Computed values

[MGGAC] BClBrI (space group P2₁/m): effective mass of electrons = 2.76 m₀
[v2-sregTM] TiW₂TaCo₈ (space group P3m1): net magnetic moment μ = 0.76 μB/atom
[rSCAN] InRhCo2C (space group P4/mmm), on the lattice of MgRhCo2C: D(E) averaged from about 0.2 eV below to about 0.2 eV above EF = 0.453 states/eV per atom, spin polarisation of the electronic states near the Fermi level = -7.94 %, maximum atom-resolved spin moment = 1.225 μB
[optB88-vdW] Mg₂Zn₅Se₂Te₅ (space group R3m): formation energy from the elements = -0.63 eV/atom
[PET-OMAD-S (machine-learned potential)] Si₅C (space group Fmmm): volume per atom = 17.8 Å^3/atom
[PET-MAD-S 1.6 (machine-learned potential)] MoW₆ (space group C2/m), at a pressure of 12 GPa: volume per atom = 15.2 Å^3/atom
[PBEsol] NpCu₄Al₈ (space group I4/mmm), biaxial ε∥ = +3%, (001) plane: lattice strain perpendicular to the (001) planes = -1.646 %
[r2SCAN] KRhBr₆ (space group R3̄): volume per atom = 28.2 Å^3/atom
[r2SCAN] PdNi₂BiIn₆ (space group Pm): crystal density = 8.306 g cm⁻³, ⟨dNN⟩ = 2.660 Å, unit-cell parameter a = 7.307 Å, unit cell dimension b = 4.383 Å, lattice parameter c = 7.460 Å, lattice parameter β (conventional cell) = 110.2 degrees
[HSE06] CsRbHgTe (space group P4̄3m): formation energy from the elements = -0.84 eV/atom
[MACE-MPA-0 (machine-learned potential)] Nb₂Ni₃Si₄ (space group P3̄m1): min. optical phonon freq. at Γ (imag. as negative) = 56.12 cm^-1
[SOGGA11] NpMn₂ (space group Fd3̄m): net magnetic moment μ = 0.33 μB/atom [experiment: NpMn2 (Laves phase, Fd-3m): saturation moment per atom = 0.133 μB (polycrystal, 5 K, extrapolated to saturation)]